Computed values

Crystal  Space group  Theory  Result
BaV2SiO8  P-3  DFT (r2SCAN)  per-axis rms displacement of Ba atoms from equilibrium at 0 K 0.041 Å; per-axis rms displacement of V atoms from equilibrium at 0 K 0.037 Å; per-axis rms displacement of Si atoms from equilibrium at 0 K 0.042 Å; per-axis rms displacement of O atoms from equilibrium at 0 K 0.060 Å
Mg₃FeSi₂O₈  No. 26  r2SCAN+U  per-axis rms displacement of Mg atoms from equilibrium at 0 K 0.050 Å; per-axis rms displacement of Fe atoms from equilibrium at 0 K 0.041 Å; per-axis rms displacement of Si atoms from equilibrium at 0 K 0.040 Å; per-axis rms displacement of O atoms from equilibrium at 0 K 0.053 Å
SrGa₂Si₂O₈  No. 14  DFT (r2SCAN)  per-axis rms displacement of Sr atoms from equilibrium at 0 K 0.043 Å; per-axis rms displacement of Ga atoms from equilibrium at 0 K 0.038 Å; per-axis rms displacement of Si atoms from equilibrium at 0 K 0.042 Å; per-axis rms displacement of O atoms from equilibrium at 0 K 0.059 Å
YbIn₂Se₄  No. 66  r2SCAN+rVV10  per-axis rms displacement of Yb atoms from equilibrium at 0 K 0.042 Å; per-axis rms displacement of In atoms from equilibrium at 0 K 0.043 Å; per-axis rms displacement of Se atoms from equilibrium at 0 K 0.046 Å
sulvanite-type Cu₃TaTe₄  -  r2SCAN+rVV10  per-axis rms displacement of Cu atoms from equilibrium at 0 K 0.049 Å; per-axis rms displacement of Ta atoms from equilibrium at 0 K 0.031 Å; per-axis rms displacement of Te atoms from equilibrium at 0 K 0.038 Å
K₂NiF₆  No. 225  r2SCAN+U  per-axis rms displacement of K atoms from equilibrium at 0 K 0.062 Å; per-axis rms displacement of Ni atoms from equilibrium at 0 K 0.043 Å; per-axis rms displacement of F atoms from equilibrium at 0 K 0.069 Å
YRu4Sn6  I-42m  DFT (r2SCAN)  per-axis rms displacement of Y atoms from equilibrium at 0 K 0.048 Å; per-axis rms displacement of Ru atoms from equilibrium at 0 K 0.034 Å; per-axis rms displacement of Sn atoms from equilibrium at 0 K 0.036 Å
Na4MgSi2Se6  C2  DFT (r2SCAN)  per-axis rms displacement of Na atoms from equilibrium at 0 K 0.076 Å; per-axis rms displacement of Mg atoms from equilibrium at 0 K 0.065 Å; per-axis rms displacement of Si atoms from equilibrium at 0 K 0.049 Å; per-axis rms displacement of Se atoms from equilibrium at 0 K 0.046 Å
Fe₇Co  No. 123  DFT (r2SCAN)  per-axis rms displacement of Fe atoms from equilibrium at 0 K 0.039 Å; per-axis rms displacement of Co atoms from equilibrium at 0 K 0.038 Å
Ca2YAgSe4  P2/m  r2SCAN+rVV10  per-axis rms displacement of Ag atoms from equilibrium at 0 K 0.064 Å; per-axis rms displacement of Ca atoms from equilibrium at 0 K 0.052 Å; per-axis rms displacement of Y atoms from equilibrium at 0 K 0.041 Å; per-axis rms displacement of Se atoms from equilibrium at 0 K 0.044 Å
MgAl2Te4  I-4  r2SCAN+rVV10  per-axis rms displacement of Mg atoms from equilibrium at 0 K 0.063 Å; per-axis rms displacement of Al atoms from equilibrium at 0 K 0.055 Å; per-axis rms displacement of Te atoms from equilibrium at 0 K 0.042 Å
SrZnNi(PO₄)₂  No. 2  r2SCAN+U  per-axis rms displacement of Sr atoms from equilibrium at 0 K 0.042 Å; per-axis rms displacement of Zn atoms from equilibrium at 0 K 0.044 Å; per-axis rms displacement of Ni atoms from equilibrium at 0 K 0.040 Å; per-axis rms displacement of P atoms from equilibrium at 0 K 0.040 Å; per-axis rms displacement of O atoms from equilibrium at 0 K 0.057 Å
gamma-Y₂Si₂O₇  -  DFT (r2SCAN)  per-axis rms displacement of Y atoms from equilibrium at 0 K 0.036 Å; per-axis rms displacement of Si atoms from equilibrium at 0 K 0.040 Å; per-axis rms displacement of O atoms from equilibrium at 0 K 0.058 Å
double perovskite La₂ZnMnO₆  -  r2SCAN+U  per-axis rms displacement of La atoms from equilibrium at 0 K 0.034 Å; per-axis rms displacement of Zn atoms from equilibrium at 0 K 0.039 Å; per-axis rms displacement of Mn atoms from equilibrium at 0 K 0.034 Å; per-axis rms displacement of O atoms from equilibrium at 0 K 0.058 Å
Mo₃Al₈  No. 12  DFT (r2SCAN)  per-axis rms displacement of Mo atoms from equilibrium at 0 K 0.031 Å; per-axis rms displacement of Al atoms from equilibrium at 0 K 0.049 Å
Mn₃Fe₂Ge₃  No. 193  DFT (r2SCAN)  per-axis rms displacement of Mn atoms from equilibrium at 0 K 0.046 Å; per-axis rms displacement of Fe atoms from equilibrium at 0 K 0.041 Å; per-axis rms displacement of Ge atoms from equilibrium at 0 K 0.039 Å
Cu2GaAlSe4  I-42m  DFT (r2SCAN)  per-axis rms displacement of Cu atoms from equilibrium at 0 K 0.053 Å; per-axis rms displacement of Ga atoms from equilibrium at 0 K 0.044 Å; per-axis rms displacement of Al atoms from equilibrium at 0 K 0.052 Å; per-axis rms displacement of Se atoms from equilibrium at 0 K 0.042 Å
L10-ordered MnIr  -  DFT (r2SCAN)  per-axis rms displacement of Mn atoms from equilibrium at 0 K 0.038 Å; per-axis rms displacement of Ir atoms from equilibrium at 0 K 0.027 Å
pyrochlore Pr₂Ru₂O₇  -  DFT (r2SCAN)  per-axis rms displacement of Pr atoms from equilibrium at 0 K 0.035 Å; per-axis rms displacement of Ru atoms from equilibrium at 0 K 0.030 Å; per-axis rms displacement of O atoms from equilibrium at 0 K 0.054 Å
Ca₂Fe₂O₇  No. 74  r2SCAN+U  per-axis rms displacement of Ca atoms from equilibrium at 0 K 0.052 Å; per-axis rms displacement of Fe atoms from equilibrium at 0 K 0.036 Å; per-axis rms displacement of O atoms from equilibrium at 0 K 0.057 Å
Sn₃GeTe₄  No. 160  r2SCAN+rVV10  per-axis rms displacement of Sn atoms from equilibrium at 0 K 0.046 Å; per-axis rms displacement of Ge atoms from equilibrium at 0 K 0.052 Å; per-axis rms displacement of Te atoms from equilibrium at 0 K 0.042 Å
MgZn₂P₂  No. 164  DFT (r2SCAN)  per-axis rms displacement of Mg atoms from equilibrium at 0 K 0.066 Å; per-axis rms displacement of Zn atoms from equilibrium at 0 K 0.048 Å; per-axis rms displacement of P atoms from equilibrium at 0 K 0.050 Å
YCu3O2(SeO3)2Cl  Pmmn  DFT (r2SCAN)  per-axis rms displacement of Y atoms from equilibrium at 0 K 0.037 Å; per-axis rms displacement of Cu atoms from equilibrium at 0 K 0.045 Å; per-axis rms displacement of Se atoms from equilibrium at 0 K 0.038 Å; per-axis rms displacement of Cl atoms from equilibrium at 0 K 0.081 Å; per-axis rms displacement of O atoms from equilibrium at 0 K 0.060 Å
fergusonite LuNbO₄  No. 15  DFT (r2SCAN)  per-axis rms displacement of Lu atoms from equilibrium at 0 K 0.030 Å; per-axis rms displacement of Nb atoms from equilibrium at 0 K 0.032 Å; per-axis rms displacement of O atoms from equilibrium at 0 K 0.055 Å